First-principles data

Crystal  Symmetry  System  Method  Result
NaCl-type hafnium carbide  -  (001) plane strained biaxially by +1%  PET-OMAD-S (machine-learned potential)  strain energy per atom 4.045 meV atom⁻¹; average of the two in-plane principal stresses (tension taken as positive) 5.250 GPa
magnesium oxide  -  under uniaxial strain of +1.6% in the [001] direction  rigid-ion Morse (force field)  strain energy per atom 1.698 meV atom⁻¹; uniaxial tensile stress (negative in compression) 3.472 GPa
half-Heusler ScNiSb  -  under uniaxial strain of -2.4% in the [001] direction  WC  strain energy per atom 6.908 meV atom⁻¹; uniaxial tensile stress (negative in compression) -4.843 GPa
β-cristobalite SiO2  I-42d  +3% biaxial strain in the (001) plane, other dimensions held  r2SCAN meta-GGA  strain energy per atom 3.088 meV atom⁻¹; average of the two in-plane principal stresses (tension taken as positive) 1.357 GPa
tetragonal AlBAs2  #115  under uniaxial strain of +0.5% in the [100] direction  MACE-MPA-0 (machine-learned potential)  strain energy per atom 0.149 meV atom⁻¹; uniaxial tensile stress (negative in compression) 0.515 GPa
2H-zinc sulfide  -  (0001) plane strained biaxially by +0.75%  r2SCAN meta-GGA  strain energy per atom 1.042 meV atom⁻¹; average of the two in-plane principal stresses (tension taken as positive) 1.252 GPa
hexagonal ordered Si0.5Sn0.5  #187  (0001) plane strained biaxially by -0.8%  DFT-LDA  strain energy per atom 1.664 meV atom⁻¹; average of the two in-plane principal stresses (tension taken as positive) -1.289 GPa
T2-MgAl2C2  P-3m1  -2% uniaxial strain along [11-20]  DFT (PBEsol)  strain energy per atom 3.758 meV atom⁻¹; uniaxial tensile stress (negative in compression) -5.318 GPa